Calculated properties

[transition-state theory on HSE06-D3(BJ)//r²SCAN+rVV10] amorphous SiO2 with a methylated surface, used as a model of SiOCH, having 2.8 Si-CH3 and 1.4 OH per square nanometer, reaction CoCp(CO)2 → Co(C5H5)(CO)* + CO (CoCp(CO)2 = dicarbonyl(cyclopentadienyl)cobalt), 1.45 nm² periodic slab, gas held at 10 Pa (remark: r2SCAN+rVV10 missed its lab check on sticking probabilities; one patch of a glass that a learned potential made; the slab may have a lower form; with estimated vibrations): log10[k(250 °C)/s⁻¹] for the adsorbed precursor state reacting = -4.8
[DFT-r2SCAN] N_O defect in a-In-Zn-O (In/Zn = 1/2), O position with first-shell Zn at 2.02, 2.04 Å and In at 2.09, 2.16 Å in the undefected host, EF at the CB minimum, (1/2)N2 and (1/2)O2 as energy references (remark: a learned potential made the glass; not checked against measurements, and a related check on crystals missed; one site in one model): energy of formation for charge state +1 = 5.14 eV
[ωB97M-V/SMD//B3LYP-D4] aqueous oxidation of the Si-Si bond of Si(SiH3)(CH3)(OH)-SiH3 (a cluster model of silicon with carbon) by peracetic acid, reactants plus 3 explicit H2O, etchant conc. 1 M, multistep oxidative route (remark: this method missed its lab check): G(reactant complex) − G(separated reactants) at 25 °C = 22.8 kJ mol⁻¹, activation free energy from the separated reactants to the first transition state (Si–O bond formation) at 25 °C = 101.0 kJ mol⁻¹, free energy of the adduct intermediate relative to the isolated reactants at 25 °C = 46.6 kJ mol⁻¹, second transition-state free energy at 25 °C for silicon–oxygen bond formation with hydrogen transfer and cleavage of the Si–Si and O–O bonds, referenced to infinitely separated reactants = 83.6 kJ mol⁻¹, G(product complex) − G(separated reactants) at 25 °C = -523.5 kJ mol⁻¹
[harmonic transition-state theory on RPBE//rev-vdW-DF2] dissociation step *Al(CH3)F → *AlF + *CH3 on the (111) facet of Rh: log₁₀ of the forward rate constant kf (s⁻¹) at 200 °C = 11.8, log₁₀ of the forward rate constant kf (s⁻¹) at 300 °C = 11.9, log₁₀ of the forward rate constant kf (s⁻¹) at 400 °C = 12.0, 300 °C reverse rate constant per site at unit coverages, log10(k/s⁻¹) = 11.6
[r²SCAN molecular dynamics] Pt(111) without adsorbates, one impact of a neutral 6.8 eV Xe atom, angle to normal: 30°, impact parameters: 1.38 Å and 1.86 Å (two top-layer Pt atoms), slab temperature: 0 K, depth origin: topmost host atom, positive downward (remark: one trajectory, not a mean): E_kin,slab(t = 122.8 fs) = 1.93 eV, E_kin,slab(t = 152.8 fs) = 1.40 eV, E_kin,slab(t = 211.7 fs) = 1.16 eV, E_kin,slab(t = 240.4 fs) = 1.22 eV, E_kin,slab(t = 269.2 fs) = 1.23 eV, E_kin,slab(t = 327 fs) = 1.72 eV
[B2GP-PLYP-D3(BJ)//ωB97X-D3(BJ)] vapor-phase TiCl3(OSiH3) splitting into neutral TiCl3 and SiH3O fragments (remark: not checked against measurements): bond dissociation energy at 0 K = 4.98 eV
[ωB97M-V//ωB97X-D3(BJ)] Cl atom loss from gaseous CHF2Cl to form CHF2 (remark: not checked against measurements): bond dissociation energy at 0 K = 3.71 eV
[DD-RSH-CAM] B-Ta2O5, yttrium incorporated on the tantalum sublattice: zero-phonon line for electron capture in charge state -1 = 3.57 eV, structural relaxation energy after a defect of charge -1 captures an electron = 1.82 eV, average phonon energy for electron capture in charge state -1 = 52 meV, lower bound on the HR factor for electron capture at charge -1 = 35.1, classical ΔEb for nonradiative electron capture at charge -1 = 0.42 eV, PL band maximum ħω_max for radiative capture of a CBM electron in charge state -1 = 1.75 eV
[r²SCAN on r²SCAN+rVV10 geometries] clean anatase TiO2(101), surface Ti atom (bonded to 5 O, and to O of the adsorbate; 0.7 Å below the adsorbate-free surface's top heavy atom; one of 2 alike) beside reacted hexafluoroacetylacetone (enol) (split into C5HF6O2 (on Ti) and H (on O)), 0.86 nm⁻² coverage (remark: other products may be lower; less sure, as electrons probably drifted into a level that the hole pulls down): atoms-in-molecules (AIM) charge on Ti with the core vacancy present and its charge counted = 2.10 e
[harmonic transition-state theory on RPBE//rev-vdW-DF2] surface reaction CH3CH(CH)NC(CH3)NCH(CH2)CH3(ads) + O(ads) → CH3CH(CH)NC(CH3)NCH(CH)CH3(ads) + OH(ads) on Co(0001) (remark: the barrier may be far too high, as the path may not begin at the reactant's lowest pose): log10 k_fwd (s⁻¹ per site, unit coverages) at 200 °C = 0.6, log10 k_fwd (s⁻¹ per site, unit coverages) at 300 °C = 2.9, log10 k_fwd (s⁻¹ per site, unit coverages) at 400 °C = 4.4, 300 °C reverse rate constant per site at unit coverages, log10(k/s⁻¹) = 2.9
[optB88-vdW//rev-vdW-DF2] reaction Ni(Cp)* + H* → Ni* + CpH* on Al/Ni-terminated NiAl(110) (remark: the same calculation in rev-vdW-DF2 missed its lab check; the saddle is only one stage's, and another may be higher; DFT didn't follow the whole path): E_act vs. separately adsorbed reactants = 2.55 eV
[r²SCAN on r²SCAN+rVV10 geometries] CoSi2(111) (bare, Si-Co-Si termination), surface Si atom (bonded to 3 Co and 2 Si, and to N of the adsorbate; 0.1 Å above the adsorbate-free surface's top heavy atom) beside intact adsorbed Sn(NMe2)4, 0.91 nm⁻² coverage (remark: partly dissociated, with a bond stretched by over 18%; at best metastable, as a reacted form is lower): ground-state Bader charge of Si = 0.99 e, atoms-in-molecules (AIM) charge on Si with the core vacancy present and its charge counted = 0.11 e
[B2GP-PLYP-D3(BJ)//ωB97X-D3(BJ)] gas-phase dissociation HfI(NMe2)2 → Hf(NMe2)2 + I (remark: not checked against measurements): bond dissociation energy at 0 K = 3.83 eV
[B2GP-PLYP-D3(BJ)//ωB97X-D3(BJ)] the gas-phase dissociative ionization e⁻ + CuCl(N2) → CuCl⁺ + N2 + 2 e⁻ (remark: not checked against measurements): reaction threshold energy from thermochemistry at 0 K = 11.29 eV
[r²SCAN on r²SCAN+rVV10 geometries] uncovered (0001) face of ruthenium, N atom (bonded to N, and to 3 Ru of the surface) of intact adsorbed N2O, 0.99 nm⁻² coverage (remark: at best metastable, as a reacted form is lower): ground-state Bader charge of N = -0.60 e, atoms-in-molecules (AIM) charge on N with the core vacancy present and its charge counted = -0.74 e, gain in QTAIM electron population of the adsorbate due to the core hole (exaggerates the charge transfer) = 0.96
[r²SCAN-D4//ωB97X-D3(BJ)] gas-phase dissociative ionization e⁻ + AlH(NEtMe2) → Al(NEtMe2)⁺ + H + 2 e⁻ (remark: not checked against measurements): reaction threshold energy from thermochemistry at 0 K = 7.74 eV
[transition-state theory on HSE06-D3(BJ)//r²SCAN+rVV10] (2×1)-reconstructed Si0.5Ge0.5(100) surface with each dimer atom capped by a single hydrogen atom, reaction Si-H* + Hf(NEtMe)4 → Si-Hf(NEtMe)3* + HNEtMe (ligand exchange on a hydrogen-ended surface), A = 1.22 nm² per surface cell (remark: not checked against measurements; a lower path may exist; one random arrangement of the alloy; the products lie above the transition state): log10(k/s⁻¹) from the adsorbed state at 100 °C = 4.9, log10(k/s⁻¹) from the adsorbed state at 200 °C = 6.5, log10(k/s⁻¹) from the adsorbed state at 300 °C = 7.6, log10(k/s⁻¹) from the adsorbed state at 400 °C = 8.4
[transition-state theory on RPBE//r²SCAN+rVV10] Ge(110) surface with each topmost Ge atom bonded to one H atom, etch step (*Ge)(*GeH)2GeH + H2(g) → (*Ge)(*GeH)GeH2 + *GeH2 (H2 breaking the Ge-Ge chain bond), simulation cell of 1.36 nm² (remark: r2SCAN+rVV10 missed its lab check on barriers): log10 of the reaction rate per free site in s⁻¹ from the gas phase at 1 Torr and 25 °C = -44.9, log10 of the reaction rate per free site in s⁻¹ from the gas phase at 1 Torr and 250 °C = -23.5, log10 of the reaction rate per free site in s⁻¹ from the gas phase at 1 Torr and 600 °C = -12.0
[LAK on r²SCAN geometries] In-Ga-Zn oxide (amorphous, 2:1:1 metal atomic ratio), O atom (bonded to 2 In and 1 Zn; to 3 In and 1 Zn without the defect; 3.67 Å from the defect) at interstitial H (charge -1; as a hydroxyl; nearest metals Zn at 2.5 Å, Zn at 2.6 Å, Ga at 2.7 Å, In at 2.8 Å and Ga at 3.0 Å) (remark: such values missed their lab check; a learned potential made the glass; the structure isn't a minimum in HSE06; metals trap two of the electrons, and in HSE06 such forms are almost never as stable as charge +1; includes a lasting rearrangement of the glass): ¹⁷O NMR quadrupolar coupling parameter C_Q = -2.25 MHz
[PBE0-D3(BJ)//ωB97X-D3(BJ)] gas-phase PF3⁺ formation via e⁻ + CuCl(PF3) → CuCl + PF3⁺ + 2e⁻ (remark: not checked against measurements): reaction threshold energy from thermochemistry at 0 K = 12.80 eV
[LAK on r²SCAN geometries] low-density amorphous InGaZnO4 (5.53 g/cm³), O atom (bonded to 1 In, 1 Ga and 2 Zn; 3.40 Å from the defect) at interstitial H (charge +1; as a hydroxyl; nearest metals In at 2.6 Å, In at 2.7 Å, Zn at 2.8 Å, Zn at 3.0 Å and In at 3.1 Å) (remark: such values missed their lab check; a learned potential made the glass): ¹⁷O NMR quadrupolar coupling parameter C_Q = -1.55 MHz
[harmonic transition-state theory on r²SCAN+rVV10//rev-vdW-DF2] reaction SiH4* + F* → SiH3* + HF* on Mo/Si-terminated tetragonal MoSi2(110) (remark: the same calculation in rev-vdW-DF2 missed its lab check on barriers): log10 k_fwd (s⁻¹ per site, unit coverages) at 200 °C = 0.5, log10 k_fwd (s⁻¹ per site, unit coverages) at 300 °C = 2.6, log10 k_fwd (s⁻¹ per site, unit coverages) at 400 °C = 4.1, 300 °C reverse rate constant per site at unit coverages, log10(k/s⁻¹) = 11.6
[HISS] O vacancy near the interface of amorphous Al2O3 on cubic bixbyite In2O3(001), 7.3 Å into the bixbyite In2O3 from interface 1, at a site bonded to 4 In (remark: one site in one model; not converged with the cell's size; the same calculation in HSE06 missed its lab check): U_eff (q = +1) = 0.03 eV
[r²SCAN+rVV10//rev-vdW-DF2] reaction CH2CCHCHCHCHCC* → CH2CCHCH* + CHCHCC* on Si-terminated PtSi(011) (axes b < a < c) (remark: not checked against measurements): reaction energy at infinite separation of the adsorbed species = -0.32 eV